Computed values

[r2SCAN meta-GGA] Sn₂GeSi (I-42d, #122): formation energy from the elements = 0.09 eV atom⁻¹
[r2SCAN meta-GGA] BaPt₂B₂ (I4/mmm, #139): formation energy from the elements = -0.43 eV atom⁻¹
[GGA-PBEsol] MnFe₄PdNi₂ (Pmmm, #47): formation energy from the elements = 0.09 eV atom⁻¹
[r2SCAN meta-GGA] ScInO₃ (Pmn2₁, #31): formation energy from the elements = -2.65 eV atom⁻¹
[HSE06 hybrid DFT] Ba2Fe2OSe2F2 (I4/mmm): formation energy from the elements = -2.38 eV atom⁻¹
[GGA-PBEsol] Mg3CdZn3O7 (R3m): formation energy from the elements = -1.91 eV atom⁻¹
[PET-OMAD-S (machine-learned potential)] Ti₈LiPdZn₂ (I4/mmm, #139): formation energy from the elements = -0.18 eV atom⁻¹
[DFT-LDA] NaLiGe2Cl6 (R3) (remark: doubtful: it includes the strain energy of another functional's geometry): formation energy from the elements = -1.36 eV atom⁻¹
[GGA-PBEsol] Mg2Ta2O7 (Fd-3m): formation energy from the elements = -2.76 eV atom⁻¹
[GGA-PBEsol] Gd₂Pd₆In (P-3m1, #164): formation energy from the elements = -0.71 eV atom⁻¹
[SevenNet-l3i5 (machine-learned potential)] MgBH₅ (C2/c, #15): formation energy from the elements = -0.12 eV atom⁻¹
[GGA-PBEsol] AgFeSnSe₄ (Imma, #74): formation energy from the elements = -0.26 eV atom⁻¹
[RPA@r2SCAN] InGeP (P3m1, #156): formation energy from the elements = -0.17 eV atom⁻¹
[DFT-LDA] Si6H12N3OP (R3m) (remark: doubtful: it includes the strain energy of another functional's geometry): formation energy from the elements = -0.37 eV atom⁻¹
[r2SCAN+D3(BJ)] ReVS₄ (R3m, #160) (remark: doubtful: it includes the strain energy of another functional's geometry): formation energy from the elements = -0.76 eV atom⁻¹
[HSE06 hybrid DFT] FePtAl (P63/mmc) (remark: doubtful: it includes the strain energy of another functional's geometry): formation energy from the elements = -0.75 eV atom⁻¹